DFT results

Heusler Fe2MnGa / r2SCAN (remark: not the ground state) / lowest zone-center optical phonon frequency (negative if imaginary): 172.6 cm⁻¹
aluminum phosphide in P42/mnm, -3% uniaxial strain along [001] / r2SCAN / lowest zone-center optical phonon frequency (negative if imaginary): 47.89 cm⁻¹ / average κL at 300 K: 51.73 W/m-K / basal-plane (⊥ c) lattice thermal conductivity at T = 300 K: 45.06 W/m-K / c-axis component of the lattice thermal conductivity tensor at 300 K: 65.07 W/m-K / mean κ_lat of the monoisotopic crystal at T = 300 K: 51.73 W/m-K [measured: unstrained AlP (F-43m): thermal conductivity = 0.9 W/(cm K), or 90 W/(m K) (300 K); unstrained AlP (cubic, F-43m): thermal conductivity = 92 W/(m K); unstrained AlP (zincblende, F-43m): thermal conductivity = 0.9 W/(cm K)]
MgZrIrIn in F-43m / r2SCAN / lowest zone-center optical phonon frequency (negative if imaginary): 128.4 cm⁻¹
RbSc2Cl7 in Cmmm / r2SCAN+D3(BJ) / lowest zone-center optical phonon frequency (negative if imaginary): 46.70 cm⁻¹ / ⟨ε∞⟩: 3.476 / directionally averaged long-wavelength refractive index: 1.864
Ga2BiSbO8 in Cmmm / MACE-MPA-0 (machine-learned potential) / lowest zone-center optical phonon frequency (negative if imaginary): 99.78 cm⁻¹
Sn6STe5 in P-3m1 / MACE-MPA-0 (machine-learned potential) / lowest zone-center optical phonon frequency (negative if imaginary): -38.95 cm⁻¹
Zr2PdSi2 in P4/mbm / PET-OMat-S (machine-learned potential) / lowest zone-center optical phonon frequency (negative if imaginary): 92.58 cm⁻¹
EuPdGe3 in I4mm, on the lattice of EuNiGe3 / PBEsol / lowest zone-center optical phonon frequency (negative if imaginary): 91.54 cm⁻¹